Simulation summary

When an As-on-Te substitution (site 1 of 2) in TiTe2 (space group P63mc, hexagonal) (1 in 16) is calculated with optPBE-vdW, the electronic DOS in a window of about ±0.4 eV centered on the Fermi energy is 0.489 states/eV per atom.

We ran PBEsol on a CaMg4Au2(0 0 1) slab (space group P42/mnm, tetragonal) (11.1 Å film) and found that its work function φ is 3.7 eV.

We ran B3PW91 on a neutral Pu vacancy in PuAl2 (space group Fd-3m) (24-atom cell) and found that its computed E_LUMO − E_HOMO is 0.000 eV, its total spin magnetic moment of the cell is 6 Bohr magnetons and its largest on-site spin moment is 5.438 Bohr magnetons.

We ran rVV10 on a neutral S-on-Mo antisite defect (site 2 of 2) in VMo2NbS8 (space group Cm, monoclinic) (24-atom cell, from the pure elements) and found that its formation energy E_f is 4.4 eV.